Compound; Symmetry; Theory; Remark; Energy of mixing ΔE_mix (reference states: ScN and InN, both in space group F-43m) [meV atom⁻¹]
Sc3InN4; P-43m; DFT-PBEsol; doubtful: it includes the strain energy of another functional's geometry; 0.790